DFT results

monoclinic Hf-Ti-In compound Hf4Ti2In3 in C2/m, #12 | r2SCAN | formation energy: -0.19 eV/atom
tetragonal Ba-Mg-Sn compound Ba2MgSn7 in P-4m2, #115 | r2SCAN | formation energy: -0.35 eV/atom
tetragonal Y2Ni3PdAs4 (yttrium nickel palladium arsenide) in P-4m2, #115 | r2SCAN | formation energy: -0.85 eV/atom
orthorhombic Ni2Mn3O8 (nickel manganese oxide) in Pmn21, #31 | r²SCAN+U | formation energy: -1.66 eV/atom
cubic Rh3H8 (rhodium hydride) in Pm-3m, #221 | r2SCAN | formation energy: -0.02 eV/atom
monoclinic CuInHfTe3 (copper indium hafnium telluride) in P21/m, #11 | r²SCAN+rVV10 | formation energy: -0.56 eV/atom
orthorhombic Cu-Ag-Au compound Cu3Ag2Au3 in Immm, #71 | r2SCAN | formation energy: -0.02 eV/atom
tetragonal Mg-Ir-Cu compound Mg4IrCu in I422, #97 | r2SCAN | formation energy: -0.28 eV/atom
CsRb(O2)2 in C2/m | r2SCAN | formation energy: -0.94 eV/atom
monoclinic La-Ru-Pt compound La5RuPt2 in C2/m, #12 | r2SCAN | formation energy: -0.73 eV/atom
tetragonal Y-Au-Zn-Ga compound Y2Au3Zn4Ga in P-4m2, #115 | r2SCAN | formation energy: -0.55 eV/atom
LaAuIn6 in P4/mmm | r2SCAN | formation energy: -0.36 eV/atom
BaPdCuSi2 in I-4m2 | r2SCAN | formation energy: -0.44 eV/atom
tetragonal Ba-Pd-Au compound Ba5PdAu4 in P4/mmm, #123 | r2SCAN | formation energy: -0.72 eV/atom
monoclinic Gd2Cl5 (gadolinium chloride) in P21/m, #11 | r²SCAN+rVV10 | formation energy: -2.60 eV/atom
tetragonal Y-Ag-Zn compound YAg8Zn4 in I4/mmm, #139 | r2SCAN | formation energy: -0.15 eV/atom